Calculated properties

a single B adatom on Ta(100); r²SCAN+rVV10; distance to the closest Ta atom at the transition state for the easiest surface hop 2.12 Å; saddle-point height over the outermost atom of the clean surface, lowest-energy hopping path 0.34 Å; q_Bader(TS), lowest-barrier hop -1.31 e; absolute Hirshfeld spin moment of the adatom at the saddle point of the easiest hop 0.00 μ_B
thermal ALD of CuAl2 on Al/Cu-terminated θ-CuAl2(101) from Cu(hfac)2, then AlI3, then H2, doses: 10 Pa for 2 s then 100 Pa for 10 s then 100 Pa for 10 s, with 5 s purges, hfac: hexafluoroacetylacetonate; a mean-field microkinetic model on RPBE//rev-vdW-DF2 (worse than guessing on published processes) (remark: this model missed its lab check; the precursor already loosens a ligand as it lands; the model has no sink for the precursor's carbon, so any that stays limits growth; saturation is unsure, as dense layers rebuild the surface; etching; that may be false, as this functional puts deposition too far uphill; the amount may depend on the film's assumed reach; etching may be this functional's error); net Al gain per ALD cycle at a substrate temperature of 400 °C -10 atoms/nm²; net Cu gain per ALD cycle at a substrate temperature of 400 °C -5.0 atoms/nm²
hydroxylated m-HfO2(001) (7.6 μ-OH per nm²), band of the antisymmetric Hf-O stretch of OH bonded to two Hf (3 modes per cell) at the reacting site after the step O-H* + HfCl4 → O-HfCl3* + HCl, cell area 1.1 nm²; rev-vdW-DF2 (remark: not checked against measurements; the product may have lower forms; less sure, as it couples to atoms that were held); infrared intensity I⊥ (per cell, field perpendicular to the surface plane) 13 km/mol
ferroelectric o-phase (Pca21) ZrO2 (001) layer between two grounded Ti-terminated TiN (111) contacts, 8 cation planes thick, rock-salt TiN strained to fit the film, abrupt single-domain model, polarization counted from cubic fluorite, with 1/2 O added and 1/2 H added for each outermost cation at its top interface, polarized toward the top interface; spin-polarized r²SCAN+rVV10 on geometries relaxed without spin (remark: not checked against measurements; includes any change in the interface's reconstruction); interface hydroxylation energy vs. O2 and H2 at 0 K, without corrections -6.43 eV per OH added
the aqueous oxidation of the Al-N bond of AlCl2(H2O)-NH2 (a cluster model of AlN) by H2O2, 3 further explicit waters, etchant at 1 mol/L, multistep oxidation; PBE0-D3(BJ)/SMD//B3LYP-D4 (remark: this method missed its lab check; includes the metal's uptake of water; the metal may hold too few waters); Gibbs free energy of the reactant complex relative to the separated reactants at 25 °C 3.1 kJ mol⁻¹; Gibbs energy of activation for TS1 measured from the separated reactants (Al-O formation and H transfer, 25 °C) 52.2 kJ mol⁻¹; Gibbs free energy change from the separated reactants to the bond-intact intermediate bearing a new non-water ligand on the metal center at 25 °C 7.6 kJ mol⁻¹; ΔG_rel(TS2) vs. separated reactants, N-O making, Al-N and O-O breaking, 2 H transfers, 25 °C 148.2 kJ mol⁻¹; G(product complex) − G(separated reactants) at 25 °C -106.9 kJ mol⁻¹
Zn_i at the a-SiO2/a-InGaZnO4 interface (model no. 2), 3.9 Å into the amorphous SiO2 from interface 2, bonded to 3 O at charge +2, unbonded at charge 0; TASK (remark: one site in one model; not converged with the cell's size; its depth differs with its charge; the same calculation in HSE06 missed its lab check); spacing of the (q/q−1) and (q+1/q) charge transition levels, U_eff = ε(q/q−1) − ε(q+1/q), at q = +1 0.36 eV
uncovered Al(111) surface, reaction F* + H* → HF (ligand's removal by adsorbed hydrogen; following HF → F* + H*), 1.10 nm² surface cell; r²SCAN+rVV10; ZPVE correction to the activation barrier -0.07 eV; ZPE correction to the reaction energy, with separated products as the final state 0.05 eV
zinc-blende SiGe (F-43m), Sn on Ge's site next to a vacancy of Si, an ordered alloy, charge 0, spin 1, about C3v symmetry, nucleus: Si with 3 Ge at 2.39 to 2.44 Å and 1 Sn at 2.70 Å, 4.31 Å from the atom with the most spin, mean of 3 alike; DFT-HSE06 (remark: the ground state is unsure; probably depends on the cell's size; the isotropic part lacks core polarization); smallest-magnitude principal value of the ²⁹Si hyperfine tensor -20.9 MHz; ²⁹Si principal hyperfine coupling constant (intermediate in magnitude) -21.0 MHz; ²⁹Si A-tensor eigenvalue of greatest magnitude -33.6 MHz
adsorbate-free wurtzite-structure ZnO(10-10), ordered monolayer of the thiol C6H6S (R-SH → RS* + H*, R = phenyl, H* on a surface anion), 2-molecule cell, 3.98 molecules/nm²; optB88-vdW on rev-vdW-DF2 geometries (remark: not checked against measurements); per-molecule reaction energy ΔEr (from the uncoated surface and gaseous reactant, ΔEr < 0 favorable) -2.33 eV
CaF2 (No. 225), Y atom occupying a Ca lattice site, total spin moment of 0 μB in the +1 charge state and 1 μB in the 0 charge state; DFT-HSE06 (remark: one charge is never the lowest (negative U)); trap level Et − Ev (0/1+) 8.88 eV; trap depth Ec − Et (0/1+) 0.56 eV
adsorbed SiCl4 on the silicon-terminated (111) surface of CoSi2 already bearing 3.6 CO per square nanometer, surface cell area 1.12 nm²; r²SCAN+rVV10//rev-vdW-DF2 (remark: the same calculation in rev-vdW-DF2 missed its lab check on clean surfaces); adsorption energy (negative values indicate binding) -0.50 eV; shift in adsorption energy vs. the clean surface (positive if weaker) -0.08 eV
OH on Se's site in free-standing monolayer GeSe (puckered); rev-vdW-DF2 (remark: not checked against measurements); formation energy when neutral (from O2 gas, H2 gas and solid Se) -0.76 eV
(CH3)2NNH2 adsorbed on Rh(111) precovered with 1.3 hfac per nm², 1.57 nm² cell, hfac: hexafluoroacetylacetonate; rev-vdW-DF2 (remark: this method missed its lab check on clean surfaces; the clean surface's cell may differ in width); shift in adsorption energy vs. the clean surface (positive if weaker) -0.49 eV
aqueous cleavage of the Si-N bond of Si(SiH3)(NH2)2-NHSiH3 (a cluster model of silicon-rich nitride) by HF with H3O⁺, with 3 extra water molecules treated explicitly, 1 mol L⁻¹ preassembled etchant, via an associative pathway; PBE0-D3(BJ)/SMD//B3LYP-D4 (remark: this method missed its lab check; in ωB97M-V/SMD it lies below a neighboring minimum, so is no barrier from that side); relative Gibbs energy of TS2 (2 H transfers, 25 °C, separated reactants = 0) -40.9 kJ mol⁻¹
W(110) (clean surface), S atom (bonded to 4 W of the surface) of reacted SF4 (split into S (on W) and 4 × F (on W)), adsorption density 0.88 nm⁻²; r²SCAN on r²SCAN+rVV10 geometries (remark: other products may be lower); ground-state q_Bader(S) -0.88 e; Bader charge on S in the core-hole state, including the charge of the hole -0.66 e; Bader electrons gained by the adsorbate upon core-hole creation (overestimates the charge transfer) 0.79
amorphous Ga-Zn oxide (Ga:Zn = 1:2), O atom (neighbours Ga at 1.85 Å (which has 4 O), Zn at 1.94 Å (4 O), Zn at 1.94 Å (4 O), Zn at 2.32 Å (3 O); 2.58 Å from the defect) at an O vacancy holding one H (charge -1; as H on metal; the missing O was bonded to 1 Ga and 2 Zn; nearest metals Zn at 1.5 Å, Ga at 1.6 Å, Zn at 1.9 Å, Ga at 3.2 Å and Zn at 3.2 Å); DFT-r2SCAN (remark: such values missed their lab check; a learned potential made the glass; metals trap two of the electrons, and in HSE06 such forms are almost never as stable as charge +1); ¹⁷O quadrupolar coupling constant C_Q 3.71 MHz; electric field gradient asymmetry parameter 0.56